DFT-PBEsol predicts that Mg₂Pd [I4/mcm] (remark: doubtful) has a DOS within ~0.2 eV of E_F of 0.259 states/eV per atom. r²SCAN+D3(BJ) predicts that an atomically thin sheet of VPtSe₃Te [Pm] (thickness of 2 layers) has a net magnetization of 0.2 μ_B/atom. MACE-MPA-0 (machine-learned potential) predicts that a Rh-for-Sr substitution (Rh_Sr) in cubic strontium titanate [Pm3̄m] (1 in every 8 substituted) (remark: doubtful: the cell's symmetry or starting geometry may have kept it from a lower structure) has a substitution energy E_sub of 8.5 eV. DFT-PBEsol predicts that the (110) facet of MoFe₂Pt₃ [P4/mmm] (t_film = 3.8 Å) has a mean nearest-neighbor separation of 2.540 angstrom, an extent of the slab's atomic coordinates along the surface normal of 1.885 angstrom and a shortest interatomic contact of 2.487 angstrom. HSE12 predicts that a neutral Nb-on-Mo antisite in Nb3WMo2 [Cmmm] (24-atom cell) has a DOS within ~0.4 eV of E_F of 0.622 states/eV per atom. DFT-PBEsol predicts that the (112̄0) facet of Pt₂NiSi₄ [R3̄m] (t_film = 7.5 Å) has a γ_surf of 1.5 J m-2. AM05 gives the (101) facet of Au₂Cu₃ [I4/mmm] (t_film = 9.0 Å) a DOS within ~0.2 eV of E_F of 0.281 states/eV per atom. r²SCAN+rVV10 gives a neutral Co vacancy (V_Co) in Co₂AgCu [I4/mmm] (36-atom simulation cell) a DOS within ~0.4 eV of E_F of 0.617 states/eV per atom, a spin polarization near E_F of -56.14 %, a cell spin magnetic moment of 31.38 μ_B and a highest spin magnetic moment among all atomic sites of 2.020 μ_B. DFT-HSE06 predicts that the (101̄0) facet of TaNbN₂ [P6̄2m] (t_film = 14.6 Å) has a calculated E_g of 0.0 eV. mBEEF predicts that OsHCl₆ [C2/m] has a calculated E_g of 0.6 eV. DFT (LDA) predicts that the (0001) facet of AuAl [P6₃/mcm] (t_film = 9.5 Å) (remark: doubtful: it includes the strain energy of another functional's geometry) has a γ_surf of 1.2 J m-2. HSE06+D3(BJ) predicts that an atomically thin sheet of TaSn₂Se₆ [C2/m] (1-layer) (remark: doubtful: it includes the strain energy of another functional's geometry) has a ΔE_f of -0.4 eV/atom. rMS-RPBEl predicts that In₃Al₂Sb₅ [I4̄m2] (remark: doubtful: it includes the strain energy of another functional's geometry) has a ΔE_f of -0.1 eV/atom. DFT-HSE06 predicts that a neutral P-on-Al antisite defect (P_Al) (6-fold site) in Ba₅Al₅P [P6̄m2] (relative to the pure elements, supercell of 44 atoms) (remark: doubtful: it includes the strain energy of another functional's geometry) has a ΔE_f of -0.2 eV. DFT (LDA) predicts that BaAg₂Ge₂ [I4/mmm] has a DOS within ~0.2 eV of E_F of 0.362 states/eV per atom. DFT-r2SCAN predicts that an O-for-F substitution (O_F) (4-fold site) in NaF₃ [R3̄m] (1 in every 24 substituted) has a cell spin magnetic moment of 1 μ_B and a highest spin magnetic moment among all atomic sites of 0.562 μ_B. DD-RSH-CAM predicts that a neutral F vacancy (site 6 of 6) in TlHSnF6 [P1] (36-atom cell) (remark: doubtful) has a calculated largest gap near E_F of 4.219 eV. DFT-HSE06 gives a neutral Sr self-interstitial (Srᵢ) in Ba₅Sr₂Au₂ [P3̄m1] (relative to the pure elements, supercell of 36 atoms) (remark: doubtful: it includes the strain energy of another functional's geometry) a ΔE_f of 1.5 eV. rigid-ion Morse (force field) gives the (100) facet of lithium stannate [Cmc2₁] (t_film = 5.0 Å) a γ_surf of 0.7 J m-2. DFT-r2SCAN gives a Zr-for-Y substitution (Zr_Y) in LaY₂In₉ [P4/mmm] (1 in every 4 substituted) a length of lattice vector a of 4.642 angstrom, a c-axis length of 13.92 angstrom, an average nearest-neighbor distance at the 12-coordinate dopant site of 3.220 angstrom and a change in cell volume per atom of -1.445 %. PET-MAD-S 1.6+D3(BJ) (machine-learned potential) gives a Ge-for-In substitution (Ge_In) (next to 4 As) in In₂Ga₅P₂As₅ [P1] (1 in every 4 substituted) a substitution energy E_sub of 0.8 eV. r²SCAN+D3(BJ) predicts that an atomically thin sheet of In₂Sb₄Te₉ [Cm] (1-layer) (remark: doubtful) has an ionization energy of 5.3 eV. HSEsol predicts that the (110) facet of TiV₂ [I4/mmm] (t_film = 6.4 Å) has a calculated E_g of 0.0 eV. DFT-r2SCAN predicts that the (001) facet of CaMgIn [Pnma] (t_film = 17.5 Å) has a mean nearest-neighbor separation of 3.054 angstrom, an extent of the slab's atomic coordinates along the surface normal of 16.01 angstrom and a shortest interatomic contact of 2.893 angstrom.